## KLiSi2O5 in Cm
r2SCAN meta-GGA results
formation energy from the elements: -2.66 eV/atom

## TlCuHfTe3 in P21/m
r2SCAN+rVV10 results
formation energy from the elements: -0.62 eV/atom

## BaNdCr2O6 in Fm-3m
DFT (PBE) results
formation energy from the elements: -2.47 eV/atom

## NiAs-type nickel polonide
r2SCAN meta-GGA results
formation energy from the elements: 0.04 eV/atom

## Cs2KLiBr4 in I-42m
r2SCAN+rVV10 results
formation energy from the elements: -1.90 eV/atom

## Na3ScO2(N3)2 in C2/m
r2SCAN meta-GGA results
formation energy from the elements: -1.10 eV/atom

## K3Au3As2 in R-3m
r2SCAN+rVV10 results
formation energy from the elements: -0.54 eV/atom

## CuMnWCl6 in P3
r2SCAN+U results
formation energy from the elements: -1.12 eV/atom

## KCrS in P4/nmm
r2SCAN meta-GGA results
formation energy from the elements: -0.79 eV/atom

## Cs3Au3SbP in R3m
r2SCAN meta-GGA results
formation energy from the elements: -0.60 eV/atom

## Na3MgO(PO4) in Pna21
r2SCAN meta-GGA results
formation energy from the elements: -2.42 eV/atom

## Li3AlP2 in I-42d
r2SCAN meta-GGA results
formation energy from the elements: -0.85 eV/atom

## V5F12 in C2
r2SCAN+U results
formation energy from the elements: -3.06 eV/atom

## Ta3WB3 in Cmcm
DFT (PBE) results
formation energy from the elements: -0.59 eV/atom

## W2Mo2ReC5 in C2, treated as non-magnetic
DFT (PBE) results
formation energy from the elements: -0.11 eV/atom

## CsKSn2O3 in R-3m
DFT (PBE) results
formation energy from the elements: -1.39 eV/atom